Simulation summary

[r²SCAN] tetragonal Sr₂Pd₄GaSn₃ (P-4m2, #115): plasma frequency = 4.79 eV, rms Fermi velocity = 6.25 ×10⁵ m/s, resistivity times mean free path = 13.8 ×10⁻¹⁶ Ω m², lowest plasma frequency = 3.70 eV, highest plasma frequency = 5.25 eV, resistivity times mean free path along best axis = 11.1 ×10⁻¹⁶ Ω m²
[r²SCAN] cubic Ca₃Ni₆Zn₂ (Im-3m, #229): plasma frequency = 2.16 eV, rms Fermi velocity = 1.93 ×10⁵ m/s, resistivity times mean free path = 23.0 ×10⁻¹⁶ Ω m²